* AlFI₂_ads → AlFI_ads + I_ads on aluminum-terminated NiAl(100): RPBE//rev-vdW-DF2 (remark: no saddle, as the path falls straight to the products; the top lies below the separated reactants or products) E_max(proposed path) − E(adsorbed reactant) -0.05 eV, E_max(proposed path) − E(gas-phase reactant) -2.09 eV
* Ag impurity at the Mo(110)/bcc-Ta(110) coincidence-site-lattice interface, one solute atom per 0.63 nm², matched at 9:8 surface cells, rotated by 19.5°, Ta strained by 1.1% and 1.1%: r2SCAN (remark: not checked against measurements; an idealized interface, with no sites tried inside the Ta; an atom of the conductor has entered the other material) ΔE_seg^s, bulk Mo substitutional site → Mo fracture surface (negative if segregation is favored) -3.00 eV
* a-Al₂O₃ on a-InGa₃Zn₂O₈, O atom (bonded to 1 H at 0.97 Å, 1 Zn at 2.01 Å and 1 Sn at 2.02 Å; bonded to the added H and Sn; 1.5 Å into the amorphous InGa3Zn2O8 from the interface) at Sn on Ga's site with added H (charge +2; 0.6 Å into the amorphous InGa3Zn2O8 from the interface) in a stack: r2SCAN ΔSCF on HSE06 geometries (remark: atoms' shifts narrowly missed their lab check; one small model of the interface; includes a wider rearrangement of the stack; an unsure alignment) ΔEB(O 1s) relative to the same atom in the defect-free system 1.46 eV
* cubic ordered Ga₀.₈₇₅Al₀.₁₂₅As (F-43m), point defect Er_Ga, an ordered alloy, on the 24g site with 4 As neighbours at a mean 2.46 Å: HSE06 nearest-neighbor Er-As distance (charge state 0) 2.70 Å, off-center displacement of Er (charge state 0) 0.11 Å
* cubic C (carbon) (Fd-3m), S substituting for C at the Lomer dislocation, Burgers vector 1/2⟨110⟩, line along ⟨110⟩, glide plane (001), core structure: 5/7 ring, one defect per 10.1 Å of line: r2SCAN (remark: the crystal between the cell's cores is strongly sheared) shortest interatomic distance from S in the bulk crystal (charge state +1) 1.68 Å, q_Löwdin(S), bulk, defect charge +1 1.29 e, Hirshfeld magnetic moment of S in the bulk in charge state +1 0.34 μB
* orthorhombic antimony triselenide (Pnma), point defect Na_Sb, on the 4c site with 6 Se neighbours at a mean 2.95 Å, with the pure elements as reservoirs: HSE06 (remark: not checked against measurements) defect formation energy at the valence band maximum (q = -2) 0.19 eV
* the reaction CH3OH* → CH2OH* + H* on Rh(111) precovered with 11.9 F per nm², 1.01 nm² cell: r2SCAN+rVV10//rev-vdW-DF2 (remark: the same calculation in rev-vdW-DF2 missed its lab check on clean surfaces' barriers; the barrier may be too high, as the path starts above the reactants' lowest state; only an estimate, as no saddle converged; the slab's lower magnetic state isn't used; it binds differently on the clean surface) ΔEa,app (covered − clean), with gas-phase reference states -0.03 eV
* scission of the B–O bond in the borosilicate glass model cluster B(OH)₂-OSi(OH)₃ by aqueous OH⁻, 4 further explicit waters, etchant at 1 mol/L, associative path: r2SCAN-D4/SMD//B3LYP-D4 (remark: this method missed its lab check) largest free energy barrier at 25 °C measured from the reactants or any preceding minimum 38.6 kJ mol⁻¹, log10 of the per-bond transition state theory rate in s⁻¹ at 25 °C in 1 M etchant 6.0